First-principles data

monoclinic barium aluminate (C2, no. 5) (-1.2% uniaxial strain along [001]) was studied in DFT (r2SCAN) (remark: doubtful), where its static permittivity equals 15. Within optB86b-vdW, trigonal ReSSe (P3m1, no. 156) is found to have a density of states within about 0.4 eV of the Fermi level of 0.897 states/eV per atom. Within DFT (r2SCAN), monoclinic BaSrMo2O8 (Pm, no. 6) (+0.8% biaxial strain in the (100) plane) is found to have a volume of 16 Å³ per atom. Ti3O (R-3c) was studied in DFT (LDA), where its energy of formation equals -1.6 eV per atom. Within DFT (LDA), Pb3CdS4 (C2/m) is found to have a transverse speed of sound in a polycrystal of 1.979 km/s and an elastic Debye temperature of 230.7 K. Within DFT (LDA), trigonal CaRhO6Br (P312, no. 149) is found to have a computed smallest direct gap of 0.787 eV. cubic TiS2 (Fd-3m) (+6.75% shear strain between [110] and [001]) was studied in DFT (PBEsol) (remark: without LO-TO splitting), where its top optical phonon equals 389 cm⁻¹. Within hybrid DFT (HSE06), orthorhombic BaSrGaGe (Amm2, no. 38) is found to have a bulk modulus of 30 GPa. Within PET-OMat-S (machine-learned potential), tetragonal Ti3MoRu2 (P4/mmm, no. 123) is found to have a shear modulus (Hill average) of 73.03 GPa, a Young's modulus (Hill average) of 194.8 GPa, an elastic constant C11 of 326.5 GPa, an elastic constant C12 of 141.6 GPa, an elastic constant C13 of 125.9 GPa and an elastic constant C33 of 319.8 GPa. orthorhombic ordered Sn0.75Ge0.25C (Amm2, no. 38) was studied in SOGGA11, where its mean electronic relative permittivity equals 9.175 and its long-wavelength refractive index (mean over directions) equals 3.029. tetragonal silver zinc tin sulfide (I-42m, no. 121) (+1% biaxial strain in the (110) plane) was studied in hybrid DFT (HSE06), where its strain normal to the (110) plane equals -0.803 %. Within DFT (LDA), cubic ZrPd2Ga (Fm-3m, no. 225) is found to have an energy of formation of -0.8 eV per atom. trigonal ordered Sn0.5Ge0.5 (P3m1, no. 156) was studied in GFN1-xTB (tight binding), where its lowest optical phonon at the zone centre (negative if imaginary) equals 28.44 cm⁻¹. Within DFT (PBEsol), rhombohedral PbZn4Se2Te3 (R3m, no. 160) is found to have a mean electron mass of 0.71 electron masses. orthorhombic Y3Ag2 (Cmmm, no. 65) was studied in r2SCAN+SOC, where its volume equals 27 Å³ per atom. Within hybrid DFT (HSE06), Cd4SSe3 (Pmn21) is found to have a computed band gap of 1.7 eV.